DFT results

When Cs2(C6HO4Cl2)2(C6H2O4Cl2)·6H2O [P-1] is calculated with r2SCAN+rVV10, the effective mass of holes at an angle of 11° to [111] is 2.0 m₀ and the effective mass of holes at an angle of 11° to [11−1] is 5.3 m₀. We ran r2SCAN+U+rVV10 on CsSn2VBr8 [P-1] and found that its effective mass of holes at an angle of 3° to [1−1−1] is 1.5 m₀, its effective mass of holes at an angle of 26° to [110] is 1.7 m₀ and its effective mass of holes at an angle of 12° to [01−1] is 5.7 m₀. When Sr3Fe2CmO8 [Amm2] is calculated with r2SCAN+U, the hole mass along the b-axis is 2.8 m₀ and the mh* along a is 3.2 m₀. When RbRa2AtO6 [R-3] is calculated with r2SCAN, the in-plane (ab) hole effective mass is 2.7 m₀ and the hole effective mass along c is 3.2 m₀. When ThO2 [Pnma] is calculated with r2SCAN, the hole effective mass along c is 1.3 m₀, the hole mass along the b-axis is 1.7 m₀ and the mh* along a is 3.3 m₀. We ran r2SCAN on Tl2Zr(AsO4)2 [P-3] and found that its in-plane (ab) hole effective mass is 2.9 m₀ and its hole effective mass along c is 4.6 m₀. We ran r2SCAN+rVV10 on Rb2NbBr4Cl2 [I4/mmm] and found that its in-plane (ab) hole effective mass is 13 m₀. When BaAg2SnSe2S2 [C2] is calculated with r2SCAN+rVV10, the hole mass along the b-axis is 0.33 m₀, the hole effective mass along c is 0.37 m₀ and the mh* normal to the bc plane is 0.76 m₀.